[rev-vdW-DF2//r²SCAN+rVV10] hydroxylated rutile SnO2(110), with 4.7 terminal OH and 4.7 bridging OH per nm², reaction O-H* + Sn(iPr)(NMe2)3 → O-Sn(iPr)(NMe2)2* + HNMe2 (first ligand exchange), 1.29 nm² cell (remark: not checked against measurements; other bonds change too; sensitive to the slab's thickness): reaction energy with both reactants and products at infinite separation = -1.00 eV, reaction energy from separated reactants to adsorbed products, before desorption = -1.49 eV, energy cost of desorbing the gaseous product from the surface = 0.49 eV
[optB88-vdW//rev-vdW-DF2] the reaction Al(C2H5)3Cl* + TiCpCl2* → Ti(C2H5)CpCl2* + Al(C2H5)2Cl* on Al-terminated Al3Ti(110) (remark: this method puts whole depositions too far uphill; a bond is so stretched that an adsorbate may be little more than its pieces): reaction energy for separately adsorbed reactants and products = 0.45 eV
[HSE06-D3(BJ)//r²SCAN+rVV10 with a ωB97M-V cluster correction] Si(110) with a monolayer of H (one on each outermost Si atom), etch step (*Si)SiCl3 → *SiCl + SiCl2(g) (SiCl2 leaving; once the site has reacted with 2 HCl), 1.25 nm² cell (remark: r2SCAN+rVV10 missed its lab check on desorption; may include the relief of strain in an etched pit; other bonds change too): energy of reaction to form the isolated products = -0.58 eV, energy required to desorb the volatile reaction product = 0.47 eV
[rev-vdW-DF2] reaction AlH(N(CH3)2)* → AlH* + N(CH3)2* on Al/Cu-terminated η2-CuAl(001) (axes b < c < a) (remark: this method puts whole depositions too far uphill): reaction energy for separately adsorbed reactants and products = 0.31 eV